| crystal | space group | theory | orientationally averaged effective hole mass (harmonic average) [m0] |
|---|---|---|---|
| SrAt2 | P-3m1 | DFT-LDA | 0.575 |